DFT results

low-cristobalite SiO2(101) carrying 4.9 surface-bound NH2 species per nm², RuO4 adsorbed, 1.63 nm² of surface per supercell by optB88-vdW//r2SCAN+rVV10 (remark: not checked against measurements; the slab has a lower form; the surface is metastable, as it has a lower form) → adsorption energy for molecular (undissociated) adsorption, negative if favorable -0.50 eV